Simulation summary

| formula | symmetry | system | functional | remark | result |
|---|---|---|---|---|---|
| C4CrHfSi2 | #156 | using the HfMoSi2C4 cell parameters | DFT-LDA | - | density of states within about 0.2 eV of the Fermi energy 0.238 states/eV per atom; DOS spin polarization near E_F 1.38 %; maximum site-projected spin moment 1.780 μ_B |
| PoSe8Te3 | #5 | - | PET-MAD-S 1.6+D3(BJ) (machine-learned potential) | - | volume 29.1 Å3/atom |
| Hf4RhZn | P4/mmm | - | PET-MAD-S 1.6 (machine-learned potential) | - | Hill shear modulus 47.69 GPa; Young's modulus E in the Hill approximation 126.2 GPa; elastic constant C11 171.2 GPa; elastic constant C12 85.78 GPa; elastic constant C13 104.2 GPa; elastic constant C33 142.6 GPa |
| LaCoIrGe2 | I-4m2 | - | HSE06 hybrid DFT | - | lowest zone-center optical phonon frequency (negative if imaginary) 119.8 cm-1 |
| AlC2Ti5 | #187 | using the Zr5AlC2 cell parameters | DFT (PBEsol) | - | calculated energy band gap 0.00 eV |
| Al2Ga2N3P | #35 | (001) biaxial strain, ε = +1% | PBEsol on HSE06 bands + spin-orbit coupling | - | μ_n (directional avg., T = 300 K) 869.2 cm² V⁻¹ s⁻¹; mean electron mobility in the plane of strain at 300 K 906.4 cm² V⁻¹ s⁻¹; electron mobility perpendicular to the strained plane at 300 K 794.7 cm² V⁻¹ s⁻¹; direction-averaged hole drift mobility at 300 K 95.76 cm² V⁻¹ s⁻¹; ⟨μ_h⟩ in the strained plane (300 K) 97.70 cm² V⁻¹ s⁻¹; hole mobility μ_h normal to the plane of strain at 300 K 91.87 cm² V⁻¹ s⁻¹ |
| ordered Mg0.75Cd0.25O | #25 | - | DFT (PBEsol) | without LO-TO splitting | ω_max(Γ) 594 cm-1 |
| InN6Y5 | #10 | - | PET-MAD-S 1.6 (machine-learned potential) | - | Hill shear modulus 102.1 GPa; Young's modulus E in the Hill approximation 251.4 GPa; highest Γ-point phonon frequency of the simulation cell 575.0 cm-1; Voigt-Reuss-Hill Poisson ratio ν_VRH 0.232; aggregate compressional wave velocity V_P 6.872 km/s; polycrystalline shear wave velocity 4.061 km/s |